Relaxed structures from a DFT study of these cases:
- an O vacancy with added NH near the interface of nitrided SiO2 on the polar faces of 4H-SiC
- an O vacancy near the interface of nitrided SiO2 on the polar faces of 4H-SiC

They can include metastable forms and reference structures, such as a clean host or a free molecule. Learned potentials proposed many of the starting structures, and made any amorphous part.

A periodic cell (C83H4N14O61Si122, charge +3, net moment 1 μB), relaxed in r2SCAN:
284
Lattice="11.0972 0 0 -0.4268 11.089 0 -0.4669 -0.38 26.8402" pbc="T T T"
C 7.987 0.71 0.535
C 3.269 7.26 0.648
C 2.025 2.063 0.71
C 6.325 6.51 0.736
C 0.228 7.924 0.653
C 10.128 2.944 0.789
N 5.007 1.382 0.921
C 1.211 5.048 0.858
N 8.388 8.789 0.888
N 5.408 9.577 0.862
N 2.455 10.262 0.94
N 10.546 10.974 0.898
N 7.093 3.612 0.97
N 4.189 4.279 0.972
N 9.243 5.828 1.005
Si 7.113 10.025 1.232
Si 1.577 0.341 1.349
Si 9.724 1.146 1.292
Si 6.684 1.905 1.337
Si 5.036 7.883 1.276
Si 2 8.593 1.333
Si 10.051 9.308 1.29
Si 3.753 2.584 1.351
Si 0.76 3.324 1.418
Si 8.775 4.133 1.419
Si 5.835 4.768 1.431
Si 2.937 5.488 1.422
Si 8.055 7.085 1.399
Si 4.146 10.775 1.351
Si -0.16 6.231 1.458
C 1.582 0.381 3.246
C 9.689 1.135 3.206
C 6.713 1.859 3.236
C 4.989 7.771 3.181
C 2 8.493 3.214
C 10.135 9.234 3.205
C 7.134 10.029 3.172
C 4.145 10.737 3.242
C 3.713 2.591 3.256
C 0.746 3.333 3.292
C 8.834 4.088 3.293
C 5.855 4.827 3.3
C 2.881 5.56 3.289
C -0.119 6.285 3.31
C 7.977 7.056 3.275
Si 6.703 8.304 3.849
Si 8.838 10.497 3.835
Si 6.28 0.146 3.865
Si 3.288 0.875 3.888
Si 0.3 1.609 3.883
Si 8.409 2.356 3.881
Si 5.423 3.088 3.893
Si 2.452 3.825 3.912
Si 10.547 4.557 3.92
Si 7.557 5.324 3.916
Si 4.578 6.06 3.897
Si 1.591 6.781 3.899
Si 9.694 7.535 3.9
Si 3.716 9.017 3.857
Si 0.724 9.752 3.87
C 8.843 10.482 5.747
C 6.281 0.135 5.765
C 3.294 0.872 5.785
C 0.306 1.607 5.781
C 8.418 2.349 5.777
C 5.43 3.089 5.786
C 2.448 3.831 5.801
C 10.554 4.565 5.804
C 7.563 5.318 5.8
C 4.576 6.061 5.788
C 1.591 6.788 5.79
C 9.695 7.532 5.789
C 6.696 8.281 5.757
C 3.715 9.002 5.758
C 0.735 9.738 5.769
Si 1.592 0.374 6.405
Si 9.698 1.114 6.397
Si 6.714 1.853 6.4
Si 3.728 2.594 6.418
Si 0.742 3.332 6.418
Si 8.844 4.074 6.411
Si 5.854 4.819 6.409
Si 2.873 5.557 6.42
Si -0.116 6.294 6.415
Si 7.983 7.044 6.405
Si 4.998 7.778 6.407
Si 2.017 8.507 6.411
Si 10.124 9.255 6.4
Si 7.135 9.995 6.393
Si 4.151 10.723 6.397
C 1.592 0.376 8.296
C 9.699 1.119 8.288
C 6.709 1.857 8.284
C 3.724 2.599 8.307
C 0.739 3.337 8.307
C 8.838 4.081 8.293
C 5.844 4.824 8.291
C 2.865 5.557 8.31
C -0.12 6.301 8.3
C 7.98 7.05 8.293
C 4.993 7.776 8.297
C 2.013 8.51 8.303
C 10.123 9.264 8.29
C 7.132 9.998 8.287
C 4.147 10.722 8.289
Si -0.111 -0.108 8.932
Si 7.995 0.629 8.926
Si 5.007 1.354 8.919
Si 2.022 2.095 8.935
Si 10.125 2.845 8.915
Si 7.125 3.587 8.909
Si 4.15 4.327 8.945
Si 1.161 5.067 8.942
Si 9.269 5.812 8.92
Si 6.277 6.544 8.933
Si 0.302 8.026 8.936
Si 8.419 8.772 8.928
Si 5.43 9.489 8.935
Si 2.446 10.227 8.939
Si 3.293 7.274 8.952
C -0.103 -0.095 10.832
C 7.998 0.639 10.823
C 5.007 1.346 10.802
C 2.026 2.09 10.838
C 10.125 2.856 10.804
C 7.113 3.594 10.783
C 4.148 4.33 10.847
C 1.153 5.07 10.848
C 9.264 5.823 10.805
C 6.276 6.548 10.825
C 0.288 8.036 10.829
C 8.419 8.788 10.818
C 5.425 9.479 10.832
C 2.446 10.214 10.837
C 3.284 7.265 10.857
Si 9.712 1.14 11.439
Si 6.701 1.876 11.423
Si 3.749 2.588 11.429
Si 0.74 3.331 11.409
Si 8.813 4.091 11.382
Si 7.983 7.065 11.431
Si 1.611 0.354 11.475
Si 5.861 4.83 11.469
Si 2.856 5.547 11.501
Si -0.137 6.322 11.467
Si 4.99 7.753 11.493
Si 1.99 8.49 11.481
Si 10.118 9.287 11.471
Si 7.123 10.004 11.453
Si 4.153 10.716 11.455
C 8.778 4.095 13.226
C 6.7 1.884 13.286
C 3.778 2.574 13.298
C 0.669 3.394 13.302
C 7.983 7.089 13.293
C 7.111 10.018 13.334
C 4.154 10.698 13.341
C 1.645 0.333 13.404
C 9.736 1.155 13.355
C 5.885 4.847 13.383
C 2.843 5.513 13.449
C -0.164 6.346 13.37
C 4.972 7.729 13.41
C 1.975 8.455 13.359
C 10.11 9.333 13.376
Si 10.431 4.618 13.836
Si 0.387 1.59 13.877
Si 8.403 2.399 13.903
Si 2.478 3.733 13.863
Si 7.617 5.374 13.915
Si 3.683 8.974 13.937
Si 6.266 0.167 13.951
Si 3.363 0.869 13.989
Si 5.472 3.131 13.986
Si 9.651 7.629 13.964
Si 6.69 8.284 13.978
Si 8.79 10.538 13.962
Si 4.568 5.988 14.076
Si 1.536 6.728 14.105
Si 0.734 9.697 14.06
C 1.211 2.89 14.901
H 10.357 4.454 15.267
O 7.985 5.476 15.515
H 6.705 8.279 15.457
O 3.652 0.978 15.602
N 8.524 2.226 15.605
O 3.479 8.915 15.552
O 8.565 10.719 15.591
N 6.309 0.419 15.683
N 5.403 3.109 15.74
H 0.648 3.42 15.66
O 4.559 5.685 15.701
N 9.527 7.794 15.675
N 0.753 9.444 15.801
N 1.581 6.786 15.874
Si 7.931 0.729 16.235
Si 5.063 1.466 16.3
Si 2.131 8.429 16.326
Si 8.946 6.377 16.479
Si -0.616 8.83 16.708
Si 5.024 4.503 16.751
O 10.274 5.533 16.95
Si 0.582 6.311 17.26
O 6.132 5.178 17.721
O 8.091 6.921 17.702
O 0.075 7.784 17.746
O 7.862 0.793 17.807
O 3.912 3.923 17.81
O 2.628 8.396 17.839
O 9.762 9.759 17.81
O 4.894 1.519 17.904
Si 6.825 6.39 18.547
O 1.197 5.707 18.642
Si 3.982 2.59 18.757
O 5.843 7.657 18.757
O 0.227 0.71 18.874
O 2.497 2 18.953
Si 9.99 10.496 19.237
Si 7.59 0.356 19.331
O 2.013 10.43 19.284
Si 2.441 8.874 19.37
O 5.979 10.335 19.391
Si 1.697 0.757 19.565
Si 5.475 8.839 19.808
O 8.543 10.798 19.818
O 7.465 5.843 19.914
O 10.158 6.231 20.134
Si 0.695 6.395 20.064
O 1.414 7.864 20.125
O 3.888 8.83 20.069
O 7.412 1.732 20.154
O 4.617 2.809 20.214
O -0.38 9.816 20.556
Si 8.814 5.536 20.754
O 8.919 3.909 20.873
O 1.454 0.844 21.179
O 6.189 8.433 21.195
Si 7.916 2.721 21.347
O 1.22 5.643 21.402
Si 5.122 2.62 21.737
Si 0.211 10.67 21.827
O 6.539 3.391 21.906
O 5.417 1.075 22.157
O 8.579 6.16 22.223
O 7.567 10.441 22.176
O 8.649 1.852 22.509
Si 6.589 9.216 22.533
O 10.523 0.051 22.765
O 3.983 3.135 22.752
O 1.247 9.891 22.811
Si 8.969 0.339 22.992
Si 1.319 5.778 22.997
O 5.296 9.814 23.293
O 2.382 6.918 23.438
Si 5.264 0.248 23.537
Si 7.74 6.637 23.492
O 7.337 8.185 23.488
O 1.834 4.381 23.591
O 6.412 5.72 23.675
O -0.069 6.155 23.733
O 3.704 0.228 23.889
Si 3.195 3.66 24.043
Si 2.021 10.359 24.157
O 8.63 0.033 24.571
O 6.126 0.892 24.78
O 4.207 4.682 24.801
Si 5.308 5.856 24.824
O 8.652 6.557 24.817
O 4.595 7.318 24.762
Si 3.004 7.546 24.767
O 2.551 9.058 24.955
O 1.493 0.125 25.14
O 2.663 2.532 25.082
Si 10.136 6.051 25.064
O -0.05 2.171 25.202
O 8.26 2.394 25.351
Si 7.595 0.886 25.484
O 9.996 4.484 25.469
Si 1.425 1.655 25.663
Si 9.735 2.919 25.801
O 2.522 6.697 26.123
O -0.261 7.172 26.113
O 6.145 5.863 26.217
H 0.79 4.664 26.608

A periodic cell (C83H4N14O61Si122, charge +3, net moment 1 μB), relaxed in r2SCAN:
284
Lattice="11.0972 0 0 -0.4268 11.089 0 -0.4669 -0.38 26.8402" pbc="T T T"
C 7.98 0.708 0.536
C 3.264 7.259 0.64
C 0.226 7.923 0.643
C 2.02 2.062 0.707
C 6.319 6.512 0.733
C 10.122 2.943 0.785
N 5.001 1.384 0.919
C 1.206 5.048 0.855
N 8.381 8.791 0.885
N 5.402 9.579 0.86
N 2.451 10.265 0.938
N 10.541 10.976 0.895
N 7.087 3.614 0.965
N 4.183 4.28 0.969
N 9.238 5.83 1.001
Si 7.106 10.026 1.233
Si 1.571 0.342 1.347
Si 9.717 1.146 1.29
Si 6.678 1.907 1.335
Si 3.747 2.586 1.348
Si 5.03 7.886 1.274
Si 1.996 8.595 1.327
Si 10.046 9.309 1.282
Si 0.754 3.324 1.413
Si 8.769 4.134 1.415
Si 5.829 4.77 1.427
Si 2.932 5.49 1.419
Si 8.049 7.087 1.395
Si 4.14 10.778 1.35
Si -0.166 6.233 1.453
C 1.575 0.384 3.244
C 9.682 1.138 3.204
C 6.706 1.863 3.234
C 4.982 7.777 3.18
C 1.995 8.497 3.209
C 10.129 9.237 3.199
C 7.126 10.033 3.172
C 4.139 10.742 3.242
C 3.707 2.595 3.253
C 0.74 3.337 3.287
C 8.826 4.092 3.289
C 5.848 4.832 3.296
C 2.875 5.565 3.286
C -0.125 6.29 3.305
C 7.97 7.06 3.271
Si 6.696 8.309 3.848
Si 8.831 10.499 3.832
Si 6.273 0.151 3.867
Si 3.281 0.879 3.885
Si 0.293 1.612 3.878
Si 8.401 2.36 3.879
Si 5.418 3.093 3.891
Si 2.445 3.83 3.907
Si 10.54 4.562 3.913
Si 7.55 5.33 3.912
Si 4.574 6.065 3.895
Si 1.585 6.787 3.896
Si 9.686 7.54 3.895
Si 3.709 9.023 3.858
Si 0.717 9.754 3.865
C 8.834 10.486 5.744
C 6.273 0.144 5.77
C 3.286 0.879 5.782
C 0.297 1.613 5.774
C 8.409 2.356 5.776
C 5.425 3.098 5.783
C 2.442 3.84 5.794
C 10.546 4.574 5.797
C 7.554 5.327 5.796
C 4.573 6.069 5.785
C 1.583 6.797 5.788
C 9.685 7.541 5.784
C 6.689 8.288 5.757
C 3.707 9.011 5.761
C 0.725 9.742 5.765
Si 1.582 0.379 6.397
Si 9.689 1.117 6.39
Si 6.705 1.864 6.405
Si 3.723 2.603 6.41
Si 0.734 3.339 6.407
Si 8.834 4.085 6.403
Si 5.849 4.827 6.411
Si 2.871 5.566 6.412
Si -0.127 6.305 6.406
Si 7.975 7.052 6.407
Si 4.992 7.787 6.407
Si 2.007 8.517 6.413
Si 10.115 9.261 6.401
Si 7.126 10.002 6.394
Si 4.141 10.734 6.403
C 1.58 0.381 8.284
C 9.685 1.12 8.276
C 6.698 1.873 8.295
C 3.72 2.612 8.295
C 0.73 3.347 8.293
C 8.826 4.096 8.282
C 5.841 4.833 8.299
C 2.866 5.572 8.297
C -0.134 6.317 8.288
C 7.973 7.058 8.299
C 4.986 7.789 8.299
C 2.001 8.524 8.309
C 10.114 9.272 8.295
C 7.121 10.006 8.289
C 4.135 10.737 8.3
Si -0.12 -0.097 8.932
Si 7.981 0.637 8.926
Si 4.994 1.372 8.932
Si 2.023 2.096 8.908
Si 10.102 2.85 8.883
Si 7.125 3.601 8.926
Si 4.142 4.336 8.944
Si 1.158 5.093 8.907
Si 9.264 5.818 8.925
Si 6.268 6.555 8.937
Si 3.285 7.29 8.949
Si 0.291 8.033 8.944
Si 8.409 8.781 8.932
Si 5.418 9.503 8.941
Si 2.43 10.244 8.949
C -0.116 -0.083 10.839
C 7.978 0.647 10.821
C 4.987 1.376 10.824
C 2.024 2.096 10.79
C 10.097 2.857 10.752
C 7.127 3.611 10.816
C 1.153 5.103 10.789
C 9.264 5.824 10.822
C 6.267 6.56 10.831
C 0.276 8.038 10.848
C 8.408 8.797 10.824
C 5.409 9.498 10.841
C 4.141 4.343 10.85
C 3.275 7.29 10.852
C 2.422 10.242 10.858
Si 0.722 3.352 11.257
Si 9.69 1.153 11.426
Si 6.69 1.89 11.437
Si 8.844 4.092 11.418
Si 7.977 7.07 11.435
Si 1.587 0.396 11.498
Si 3.711 2.613 11.455
Si 5.857 4.84 11.477
Si 2.847 5.569 11.478
Si -0.134 6.31 11.478
Si 4.979 7.769 11.497
Si 1.978 8.513 11.488
Si 10.108 9.295 11.478
Si 7.11 10.015 11.457
Si 4.135 10.74 11.466
C 0.734 3.341 13.034
C 9.7 1.168 13.33
C 6.676 1.899 13.301
C 8.866 4.078 13.319
C 7.984 7.082 13.295
C 7.1 10.024 13.341
C 3.712 2.615 13.364
C 5.895 4.848 13.387
C 2.836 5.548 13.408
C -0.135 6.303 13.426
C 4.962 7.742 13.418
C 1.964 8.496 13.367
C 10.104 9.33 13.382
C 4.133 10.729 13.352
C 1.601 0.403 13.489
Si 2.361 3.803 13.843
Si 0.311 1.699 13.867
Si 8.385 2.385 13.932
Si 10.593 4.524 13.867
Si 7.635 5.363 13.923
Si 3.676 9.002 13.943
Si 6.252 0.176 13.96
Si 3.34 0.895 14.026
Si 5.444 3.143 14.008
Si 9.649 7.618 13.971
Si 6.687 8.284 13.984
Si 8.784 10.546 13.963
Si 4.563 5.99 14.072
Si 1.568 6.761 14.099
Si 0.709 9.729 14.09
C 0.714 3.346 14.717
O 7.949 5.463 15.525
H 6.701 8.275 15.462
O 3.637 0.999 15.638
N 8.454 2.226 15.638
O 3.472 8.973 15.559
O 8.57 10.724 15.594
N 6.294 0.409 15.695
O 4.543 5.668 15.695
N 9.478 7.789 15.672
N 5.409 3.108 15.758
N 0.719 9.427 15.824
N 1.652 6.808 15.857
Si 7.917 0.706 16.253
Si 5.064 1.469 16.32
Si 2.13 8.455 16.32
Si 8.998 6.311 16.432
O 10.394 5.439 16.59
Si 10.455 8.776 16.721
Si 5.022 4.501 16.759
Si 0.622 6.24 17.166
O 6.139 5.182 17.711
O 0.021 7.66 17.706
O 7.861 0.735 17.824
O 3.921 3.919 17.83
O 8.275 6.715 17.78
O 2.583 8.444 17.838
O 4.916 1.519 17.926
H 9.723 3.102 17.939
O 9.736 9.668 17.853
H 10.056 3.092 18.603
O 1.155 5.632 18.585
Si 6.912 6.327 18.555
O 6.025 7.671 18.718
O 0.339 0.582 18.818
Si 4.005 2.589 18.782
O 2.537 1.971 19.01
Si 10.03 10.444 19.245
Si 7.63 0.346 19.366
Si 2.491 8.83 19.397
O 6.036 10.307 19.456
O 2.142 10.405 19.456
Si 1.752 0.711 19.607
O 9.044 -0.234 19.848
Si 5.559 8.785 19.804
O 7.454 5.76 19.955
Si 0.693 6.344 20.019
O 3.967 8.683 20.015
O 10.157 6.187 20.125
O 1.437 7.802 20.088
O 7.435 1.73 20.172
O 4.66 2.834 20.226
O -0.355 9.759 20.568
Si 8.823 5.508 20.785
O 8.953 3.89 20.958
O 1.394 0.843 21.197
O 6.227 8.366 21.211
Si 7.94 2.694 21.388
O 1.22 5.61 21.374
Si 5.143 2.61 21.75
Si 0.208 10.631 21.84
O 6.565 3.359 21.956
O 5.414 1.054 22.146
O 8.588 6.192 22.227
O 7.561 10.408 22.181
O 8.674 1.804 22.531
Si 6.585 9.182 22.542
O 10.519 -0.035 22.795
O 3.995 3.116 22.759
O 1.273 9.873 22.808
Si 8.972 0.288 23.01
Si 1.318 5.76 22.97
O 5.274 9.789 23.265
O 2.369 6.909 23.421
Si 5.263 0.227 23.526
Si 7.742 6.633 23.505
O 7.32 8.177 23.534
O 1.843 4.369 23.572
O 6.422 5.703 23.677
O -0.068 6.13 23.718
O 3.709 0.22 23.898
Si 3.198 3.648 24.041
Si 2.028 10.348 24.161
O 8.626 -0.006 24.589
O 4.589 7.303 24.736
O 6.131 0.864 24.767
O 4.209 4.67 24.8
Si 5.307 5.846 24.817
O 8.661 6.545 24.825
Si 2.998 7.531 24.752
O 2.553 9.044 24.957
O 1.495 0.115 25.139
O 2.657 2.526 25.081
Si 10.145 6.036 25.056
O -0.056 2.154 25.198
O 8.26 2.373 25.344
Si 7.593 0.867 25.485
O 9.998 4.47 25.464
Si 1.422 1.646 25.66
Si 9.731 2.906 25.795
O 2.525 6.685 26.116
O -0.252 7.163 26.103
O 6.139 5.87 26.213
H 0.787 4.663 26.605

A periodic cell (C83H4N14O61Si122, charge +3, net moment 1 μB), relaxed in r2SCAN:
284
Lattice="11.0972 0 0 -0.4268 11.089 0 -0.4669 -0.38 26.8402" pbc="T T T"
C 7.986 0.71 0.539
C 2.024 2.063 0.711
C 6.328 6.514 0.737
C 3.276 7.267 0.654
C 0.226 7.933 0.656
C 10.128 2.944 0.788
N 5.006 1.383 0.919
C 1.213 5.053 0.856
N 8.385 8.792 0.885
N 5.407 9.578 0.86
N 2.456 10.263 0.939
N 10.546 10.977 0.895
N 7.093 3.613 0.965
N 4.19 4.282 0.968
N 9.246 5.831 1.002
Si 7.11 10.024 1.236
Si 9.724 1.146 1.293
Si 6.683 1.907 1.339
Si 5.034 7.881 1.276
Si 2.001 8.587 1.327
Si 10.05 9.307 1.284
Si 1.577 0.339 1.35
Si 3.754 2.587 1.35
Si 0.761 3.328 1.416
Si 8.775 4.136 1.417
Si 5.836 4.772 1.427
Si 2.94 5.497 1.42
Si 8.055 7.087 1.396
Si 4.145 10.775 1.352
Si -0.158 6.239 1.456
C 1.582 0.382 3.245
C 9.688 1.137 3.204
C 6.713 1.862 3.235
C 4.99 7.776 3.183
C 2.002 8.497 3.212
C 10.134 9.238 3.2
C 7.132 10.033 3.174
C 4.146 10.74 3.244
C 3.715 2.595 3.253
C 0.747 3.337 3.287
C 8.832 4.092 3.29
C 5.855 4.831 3.295
C 2.882 5.565 3.287
C -0.119 6.29 3.308
C 7.976 7.061 3.272
Si 8.837 10.497 3.834
Si 6.279 0.15 3.87
Si 3.289 0.878 3.886
Si 0.3 1.611 3.877
Si 8.407 2.359 3.879
Si 5.426 3.093 3.891
Si 2.453 3.83 3.906
Si 10.547 4.562 3.913
Si 7.556 5.33 3.912
Si 4.582 6.065 3.896
Si 1.592 6.787 3.897
Si 9.692 7.541 3.896
Si 6.702 8.308 3.852
Si 3.715 9.021 3.861
Si 0.723 9.752 3.866
C 8.841 10.482 5.743
C 6.28 0.142 5.774
C 3.295 0.877 5.783
C 0.305 1.609 5.771
C 8.416 2.354 5.775
C 5.436 3.097 5.782
C 2.452 3.838 5.791
C 10.553 4.572 5.794
C 7.56 5.328 5.794
C 4.583 6.068 5.785
C 1.591 6.795 5.789
C 9.69 7.54 5.784
C 6.696 8.287 5.761
C 3.715 9.009 5.766
C 0.732 9.737 5.765
Si 1.589 0.374 6.393
Si 9.696 1.112 6.385
Si 6.713 1.862 6.409
Si 3.734 2.603 6.406
Si 0.743 3.337 6.401
Si 8.84 4.085 6.398
Si 5.857 4.825 6.413
Si 2.882 5.565 6.408
Si -0.121 6.304 6.402
Si 7.982 7.05 6.409
Si 4.999 7.785 6.411
Si 2.015 8.513 6.417
Si 10.122 9.258 6.403
Si 7.133 10 6.398
Si 4.148 10.732 6.408
C 1.587 0.371 8.277
C 9.692 1.111 8.267
C 6.708 1.87 8.3
C 3.736 2.611 8.287
C 0.739 3.343 8.284
C 8.83 4.097 8.272
C 5.85 4.83 8.303
C 2.881 5.57 8.289
C -0.13 6.317 8.28
C 7.982 7.054 8.302
C 4.995 7.786 8.304
C 2.01 8.519 8.316
C 10.123 9.268 8.3
C 7.13 10.003 8.295
C 4.143 10.735 8.307
Si -0.112 -0.1 8.934
Si 7.992 0.634 8.932
Si 5.003 1.371 8.94
Si 2.042 2.083 8.889
Si 10.1 2.842 8.862
Si 7.136 3.598 8.93
Si 4.151 4.332 8.946
Si 1.171 5.1 8.887
Si 9.273 5.813 8.924
Si 6.278 6.551 8.941
Si 0.299 8.028 8.949
Si 8.418 8.777 8.937
Si 5.427 9.499 8.947
Si 3.294 7.284 8.956
Si 2.437 10.24 8.957
C 10.089 2.847 10.713
C 1.168 5.116 10.75
C -0.106 -0.085 10.844
C 7.991 0.645 10.831
C 4.994 1.376 10.835
C 2.049 2.076 10.752
C 7.139 3.609 10.822
C 9.274 5.817 10.822
C 6.277 6.555 10.837
C 8.419 8.791 10.832
C 5.418 9.494 10.847
C 4.149 4.338 10.854
C 3.284 7.281 10.863
C 0.285 8.03 10.858
C 2.427 10.239 10.869
Si 0.733 3.346 11.154
Si 9.707 1.161 11.442
Si 6.699 1.888 11.445
Si 8.863 4.084 11.423
Si 7.99 7.062 11.436
Si 1.591 0.406 11.514
Si 3.706 2.613 11.472
Si 5.863 4.834 11.48
Si 2.846 5.553 11.492
Si -0.121 6.292 11.48
Si 4.987 7.764 11.5
Si 1.988 8.508 11.495
Si 10.12 9.294 11.482
Si 7.121 10.013 11.463
Si 4.142 10.739 11.473
C 0.743 3.331 12.882
C 6.682 1.897 13.312
C 8.903 4.072 13.33
C 8.002 7.07 13.304
C 7.118 10.021 13.349
C 9.736 1.179 13.351
C 3.692 2.624 13.383
C 5.907 4.84 13.394
C 2.83 5.514 13.429
C -0.123 6.264 13.439
C 4.974 7.731 13.423
C 1.976 8.495 13.383
C 10.119 9.32 13.393
C 4.144 10.724 13.362
C 1.597 0.425 13.509
Si 0.361 1.846 13.914
Si 8.403 2.385 13.929
Si 2.221 3.753 13.897
Si -0.38 4.398 13.865
Si 7.659 5.341 13.909
Si 9.682 7.591 13.949
Si 3.694 8.997 13.943
Si 6.264 0.174 13.962
Si 3.342 0.899 14.025
Si 5.428 3.138 14.005
Si 6.7 8.277 13.978
Si 8.809 10.561 13.962
Si 4.556 5.971 14.069
Si 1.573 6.742 14.076
Si 0.723 9.751 14.086
C 0.733 3.321 15.206
O 7.954 5.452 15.541
H 6.722 8.259 15.46
O 3.65 0.984 15.644
N 8.501 2.237 15.646
O 3.505 8.951 15.571
O 8.583 10.72 15.602
N 6.313 0.412 15.701
O 4.547 5.672 15.704
N 9.518 7.779 15.674
N 5.415 3.105 15.765
N 0.746 9.417 15.834
N 1.637 6.793 15.864
Si 7.936 0.715 16.247
Si 5.072 1.464 16.318
H 0.77 3.254 16.3
Si 2.155 8.451 16.304
Si 8.857 6.426 16.434
H 10.257 4.469 16.711
Si -0.615 8.792 16.722
Si 5.01 4.492 16.752
O 10.311 5.441 16.768
Si 0.713 6.295 17.224
O 6.123 5.174 17.724
O -0.034 7.631 17.724
O 7.883 0.754 17.823
O 3.904 3.918 17.827
O 8.159 6.83 17.781
O 2.554 8.35 17.841
O 4.911 1.516 17.926
O 9.79 9.696 17.852
O 1.169 5.623 18.622
Si 6.821 6.351 18.581
Si 3.981 2.578 18.766
O 5.884 7.654 18.752
O 0.22 0.682 18.89
O 2.497 1.972 18.952
Si 7.588 0.324 19.341
O 2.009 10.4 19.301
Si 9.991 10.465 19.266
Si 2.422 8.842 19.374
O 5.964 10.318 19.4
Si 1.696 0.734 19.576
Si 5.474 8.819 19.812
O 8.535 10.748 19.83
O 7.433 5.798 19.954
O 3.88 8.77 20.041
O 10.134 6.164 20.106
Si 0.667 6.346 20.058
O 1.381 7.815 20.089
O 7.415 1.701 20.162
O 4.604 2.801 20.227
O -0.372 9.794 20.581
Si 8.796 5.494 20.777
O 8.915 3.871 20.88
O 1.453 0.829 21.187
O 6.171 8.416 21.204
Si 7.907 2.686 21.363
O 1.198 5.619 21.4
Si 5.113 2.603 21.747
Si 0.214 10.658 21.85
O 6.534 3.368 21.909
O 5.413 1.057 22.158
O 8.587 6.139 22.234
O 7.569 10.414 22.186
O 8.642 1.823 22.522
Si 6.582 9.196 22.545
O 10.521 0.036 22.777
O 3.976 3.118 22.759
O 1.256 9.88 22.821
Si 8.965 0.312 23.011
Si 1.308 5.767 23.002
O 5.292 9.802 23.3
O 2.365 6.914 23.43
Si 5.264 0.238 23.547
Si 7.738 6.613 23.505
O 7.331 8.159 23.487
O 1.832 4.37 23.585
O 6.415 5.691 23.675
O -0.081 6.142 23.73
O 3.705 0.222 23.896
Si 3.19 3.65 24.05
Si 2.026 10.349 24.172
O 8.624 0.008 24.585
O 4.594 7.304 24.719
O 6.13 0.884 24.78
O 4.206 4.67 24.799
Si 5.305 5.845 24.822
O 8.65 6.544 24.826
Si 3.003 7.53 24.765
O 2.561 9.047 24.956
O 1.492 0.116 25.145
O 2.657 2.522 25.083
Si 10.136 6.045 25.076
O -0.053 2.159 25.2
O 8.265 2.379 25.345
Si 7.595 0.876 25.497
O 9.997 4.474 25.464
Si 1.421 1.647 25.67
Si 9.735 2.91 25.803
O 2.533 6.688 26.118
O -0.261 7.164 26.11
O 6.138 5.869 26.212
H 0.793 4.67 26.606
